Calculations on an O atom (bonded to H and C; donating an H bond to O) of intact adsorbed acetic acid on clean a-InGaZnO4 slab (adsorbate coverage of 0.86 per nm²) with HSE06 ΔSCF on r2SCAN+rVV10 geometries (remark: not checked against measurements; one small patch, and a learned potential made the glass; at best metastable, as a reacted form is lower) yield a binding-energy shift ΔE_b of the O 1s photoemission peak, taking O attached to both H and C in gas-phase AcOH as zero of -1.46 eV.